{"formula": "MgAgCu2", "sg": "I-4m2", "xc": "DFT-PBEsol", "calculated electronic band gap [eV]": 0.00}
{"formula": "Ca4Au2Ge", "sg": "R-3m", "xc": "hybrid DFT (HSE06)", "calculated electronic band gap [eV]": 0.00}
{"formula": "BaCa2Ti3F18", "sg": "Immm", "xc": "hybrid DFT (HSE06)", "calculated electronic band gap [eV]": 6.76}
{"formula": "PtAuAl2", "sg": "P2_1/c", "xc": "hybrid DFT (HSE06)", "calculated electronic band gap [eV]": 0.00}
{"formula": "CaLaPdAu", "sg": "F-43m", "case": "(110) surface, 7.6 Å film", "xc": "r2SCAN+SOC", "calculated electronic band gap [eV]": 0.00}
{"formula": "Sr2Ag2NiO2Se2(100) surface", "sg": "I4/mmm", "case": "t_film = 5.9 Å", "xc": "HISS", "remark": "doubtful", "calculated electronic band gap [eV]": 0.71}
{"formula": "ZnInNO(010) surface", "sg": "Pmc2_1", "case": "t_film = 11.6 Å", "xc": "GW (G₀W₀@r2SCAN)", "calculated electronic band gap [eV]": 1.23}
{"formula": "Ti3MoRu2", "sg": "P4/mmm", "xc": "BEEF-vdW", "calculated electronic band gap [eV]": 0.00}